The initial uptake of HfCl4 with no inhibitor on bare Cu(111) versus methylated amorphous SiO₂ (a model of SiOCH), with 2.8 Si-CH₃ and 1.4 OH per nm² (partial pressure of the precursor: 10 Pa) was studied in transition-state theory on r²SCAN+rVV10 (no better than guessing on published processes) (remark: this method missed its lab check on sticking probabilities; first steps on ideal surfaces, not a film's selectivity; one patch of a glass that a learned potential made; the limits are for a further step that takes 1 s or no time; the slab may have a lower form; this approach missed its lab check on selectivity), where its lower limit of log10 of the uptake rate on Cu(111) over that on SiOCH (150 °C) equals -2.3, its lower limit of log10 of the uptake rate on Cu(111) over that on SiOCH (250 °C) equals -4.2, its lower limit of log10 of the uptake rate on Cu(111) over that on SiOCH (350 °C) equals -5.4, its upper limit of log10 of the uptake rate on Cu(111) over that on SiOCH (150 °C) equals 0.7, its upper limit of log10 of the uptake rate on Cu(111) over that on SiOCH (250 °C) equals 1.4 and its upper limit of log10 of the uptake rate on Cu(111) over that on SiOCH (350 °C) equals 1.8.